Calculated properties

Task: estimate the HSE06 on r²SCAN+rVV10 geometries result for silicon-doped Hf0.5Zr0.5O2 in the polar Pca2_1 phase, Si on 6.25% of cation sites (coherent with the (001) plane of the polar phase at 0% biaxial strain, in its own most stable orientation, one SQS supercell (Hf15Zr15Si2O64)) (remark: not checked against measurements).
Answer: calculated E_gap (counting any defect levels) 5.64 eV

Q: What does HSE06 on r²SCAN+rVV10 geometries give for polar o-HfO2 with 3.12% of the cations replaced by Ca and 1.56% of the O sites left vacant as compensation (σ = 0, Hf31CaO63 SQS (one configuration), homogeneous P reversal through Pbcm, O anions traversing the metal planes)?
A: The calculated E_gap (at the transition state) is 4.89 eV.

Task: estimate the r²SCAN+rVV10 result for the antipolar Pbca phase of ZrO2 with 18.8% Ti substitution on the cation sublattice (fully relaxed, single Zr26Ti6O64 SQS) (remark: not checked against measurements).
Answer: calculated E_gap (counting any defect levels) 3.07 eV

Task: estimate the HSE06 on r²SCAN+rVV10 geometries result for wurtzite-phase AlN in which 2.08% vacancies on the cation sublattice are compensated by 2.08% vacancies on the nitrogen sublattice (σ = 0, Al47N47 cell, lowest unconstrained +P → −P path found for 48 f.u.).
Answer: calculated E_gap (at the transition state) 2.55 eV